First-principles data

Compound	Symmetry	Functional	Result
AlCa2Li9NF13	I4mm	r2SCAN	bulk modulus 87 GPa
RuO7N2	Immm	r2SCAN+rVV10	largest atomic moment 0.58 μB; magnetisation 0.00 T; lead of parallel spins over the best other order -50 meV per magnetic atom